Q: What does MS1 give for Sr2MnS2F2 (P-4m2, no. 115)?
A: The largest spin moment on one atom is 4.153 μB.

Q: What does PBEsol give for a (11-20)-oriented HfTiPd4Al2 surface (P-6m2, no. 187) (thickness t = 6.3 Å)?
A: The density of states within about 0.2 eV of the Fermi level is 0.945 states/eV per atom.